With PBEsol, we obtain for Cd2Zn2STe3 (Cm) an orientationally averaged effective hole mass (harmonic average) of 0.159 mₑ.
Calculations on InB6Sb7 (Fmm2) with PBE+D3 yield a volume per atom of 24 Å³/atom.
With PBE, we obtain for TiNb3Ni12 (Pmm2) a net magnetization of 0.0 Bohr magnetons per atom.
Calculations on PbSiGe2 (Pmm2) (+1.5% uniaxial strain along [100]) with PET-OMAD-S (machine-learned potential) yield a volume per atom of 26 Å³/atom.
With PBEsol, we obtain for monoclinic Cd3Ge3Ni4 (P2/m) (at 15 GPa) an electronic DOS in a window of about ±0.2 eV centered on the Fermi energy of 0.316 states/eV per atom.
With PET-OMat-S (machine-learned potential), we obtain for rhombohedral Mn2Nb3V3 (R3m) a B0 of 193 GPa.
With LDA, we obtain for hexagonal IrPd3 (P-6m2) (at 6 GPa) a lattice parameter along the a axis of 2.691 angstrom, a lattice constant c of 17.65 angstrom, a density of 15.35 g/cm^3, an average nearest-neighbor distance of 2.684 angstrom, a shortest bond length from Pd to its first coordination sphere of 2.678 angstrom and a distance from Pd to its farthest first-shell neighbor of 2.715 angstrom.
Calculations on B20 NiSi (+1% uniaxial strain along [001]) with PBE yield a calculated bandgap energy of 0.0 eV. Measurements on unstrained NiSi (Pnma) find a band gap of 0 eV (metallic, no gap).
Calculations on rhombohedral C4Hf3PY2 (R3m) with PET-MAD-S 1.6 (machine-learned potential) yield a C44 of 124.7 GPa.
Calculations on Os2CdZn4Ga (R-3m) (at 8 GPa) with PBE yield a lattice parameter along the a axis of 4.319 angstrom, a lattice constant c of 21.25 angstrom, a density of 11.96 g/cm^3, an average nearest-neighbor distance of 2.610 angstrom, a shortest bond length from Os to its first coordination sphere of 2.584 angstrom and a distance from Os to its farthest first-shell neighbor of 3.093 angstrom.
Calculations on hexagonal Si2W (P6/mmm) with PBEsol yield an E_form of 0.2 eV per atom. In the lab, Si2W (C11 tetragonal, I4/mmm) shows a formation enthalpy of -22 kcal/mol.
Calculations on Ni5AuSn2 (Amm2) (-3% uniaxial strain along [010]) with PBEsol yield an electronic DOS in a window of about ±0.2 eV centered on the Fermi energy of 0.552 states/eV per atom, a strain energy per atom of 6.658 meV per atom and an applied uniaxial stress (σ > 0 for tension) of -5.762 GPa.
With SevenNet-0 (machine-learned potential), we obtain for SiSn (P63mc) an energy per atom referenced to the Pmma structure of -228.3 meV per atom.
With PET-OMat-S (machine-learned potential), we obtain for orthorhombic BaO6PbSn2 (Amm2) (-4.5% biaxial strain in the (100) plane) a volume per atom of 14 Å³/atom.
Calculations on orthorhombic AgMo2Pt (Pmm2) with LDA yield a volume per atom of 15 Å³/atom.
Calculations on kalsilite (AlKO4Si) (P63) (+2% biaxial strain in the (0001) plane, other dimensions held) with PET-OMat-S (machine-learned potential) yield a strain energy per atom of 4.545 meV per atom and an average in-plane normal stress (+ tensile, − compressive) of 2.327 GPa.
Calculations on orthorhombic ordered Hf0.5Ti0.5NbO4 (Cmm2) with LDA (remark: doubtful: it includes the strain energy of another functional's geometry) yield an E_form of -3.2 eV per atom.
Calculations on α-OPb (P4/nmm) (+2.25% biaxial strain in the (001) plane) with LDA yield a strain energy per atom of 7.784 meV per atom and an average in-plane normal stress (+ tensile, − compressive) of 2.850 GPa.
Calculations on hexagonal CO2 (P6222) (at 6 GPa) with HSE06 yield a calculated lowest direct bandgap of 8.790 eV.
With GFN1-xTB (tight binding), we obtain for cubic ordered Mg0.5Cd0.5Ga2O4 (F-43m) a wavenumber of the lowest-lying optical phonon at the Brillouin zone centre (negative if imaginary) of 66.80 cm⁻¹.
With r2SCAN, we obtain for monoclinic Ga4Se7Sn (Pc) (+1% uniaxial strain along [001]) a conduction-band effective mass of 0.29 mₑ.
Calculations on trigonal Al3As2B3N4 (P3m1) (at 4.5 GPa) with PBE+D3(BJ) yield a volume per atom of 11 Å³/atom.
With PET-OMat-S (machine-learned potential), we obtain for YGaAl4N6 (Cm) (-0.5% biaxial strain in the (001) plane) a strain energy per atom of 0.661 meV per atom and an average in-plane normal stress (+ tensile, − compressive) of -1.704 GPa.
With PBEsol, we obtain for hexagonal MoP3TaW (P-6m2) an electronic DOS in a window of about ±0.4 eV centered on the Fermi energy of 0.406 states/eV per atom.
Calculations on cubic Bi2O7Sn2 (+4.5% biaxial strain in the (001) plane) with PET-OMat-S (machine-learned potential) yield a volume per atom of 15 Å³/atom.
Calculations on Ag2SiO3 (P21/m) (on the lattice of Ag2CO3) with PBEsol yield an average nearest-neighbor distance of 1.803 angstrom and an average Si-site bond length (3 nearest neighbors) of 1.650 angstrom.
Calculations on GeSb2Se4 (R3m) with LDA (remark: doubtful: it includes the strain energy of another functional's geometry) yield an E_form of -0.2 eV per atom.
Calculations on tetragonal HgPb2Sn2Te5 (P4mm) with PBEsol yield a volume per atom of 30 Å³/atom.
With r2SCAN, we obtain for orthorhombic ordered Ba0.5Sr0.5RuO3 (Imm2) (+2% biaxial strain in the (001) plane, other dimensions held) an electronic DOS in a window of about ±0.2 eV centered on the Fermi energy of 0.228 states/eV per atom, an electron spin polarization in an energy window around EF of -92.27 % and a maximum local spin moment of 1.105 Bohr magnetons.
With PBE+D3(BJ), we obtain for trigonal Se8Sn3Ti (P-3m1) (-1% uniaxial strain along [1-100]) a lattice parameter along the a axis of 3.740 angstrom, a lattice constant c of 23.96 angstrom, a density of 5.889 g/cm^3, an average nearest-neighbor distance of 2.674 angstrom, a shortest bond length from Ti to its first coordination sphere of 2.594 angstrom and a distance from Ti to its farthest first-shell neighbor of 2.606 angstrom.
With HSE06@PBE, we obtain for YGaN2 (Cm) a calculated lowest direct bandgap of 2.470 eV.
Calculations on tetragonal BiPRu4 (P4mm) with r2SCAN yield a density of 11.17 g/cm^3, an average nearest-neighbor distance of 2.387 angstrom, a lattice parameter along the a axis of 3.866 angstrom, a lattice constant c of 6.410 angstrom and an average Bi-site bond length (9 nearest neighbors) of 2.806 angstrom.